DFT results

TmPt4In (F-43m)
functional: r2SCAN meta-GGA
remark: 4f moments left out
magnetization M: 0.00 μB per atom

Rb3(SH)2(SeH) (P21/m)
functional: r2SCAN+rVV10
magnetization M: 0.00 μB per atom

Li2Y14SnSi15 (Pmm2)
functional: r2SCAN meta-GGA
magnetization M: 0.00 μB per atom

ferroelectric LiNbO3 (R3c)
functional: r2SCAN meta-GGA
magnetization M: 0.00 μB per atom

Mo5ReSbTe7 (P1)
functional: r2SCAN meta-GGA
magnetization M: 0.00 μB per atom

Ag2S (Cmcm)
functional: r2SCAN meta-GGA
magnetization M: 0.00 μB per atom

VO2 (Cmcm)
functional: r2SCAN+U
magnetization M: 0.00 μB per atom

Ca2Sc3Ge3 (P63/mcm)
functional: r2SCAN meta-GGA
remark: the magnetic order is undecided
magnetization M: 0.11 μB per atom

Li5Ba6Cu5MgGe4Si2S24 (P2)
functional: r2SCAN meta-GGA
magnetization M: 0.00 μB per atom

Zr3Al2O (P4132)
functional: r2SCAN meta-GGA
magnetization M: 0.00 μB per atom

La7ThTa7SiO32 (P1)
functional: r2SCANh
magnetization M: 0.00 μB per atom

Y2Zr2O7 (Ama2)
functional: HSE06 hybrid DFT
magnetization M: 0.00 μB per atom